{"compound": "clean Cu(111) surface", "system": "surface Cu atom (bonded to 9 Cu, and to O of the adsorbate; 0.1 Å above the adsorbate-free surface's top heavy atom) beside intact adsorbed SiPh(OMe)3, at a coverage of 0.67/nm²", "method": "RPBE ΔSCF on r2SCAN+rVV10 geometries", "remark": "its lab check passed, but had no case like this", "Cu 2p3/2 core-level binding energy (CLBE, Fermi-level reference, aligned to one measured peak) [eV]": 932.51, "Cu 2p3/2 BE shift from the substrate signal [eV]": -0.30}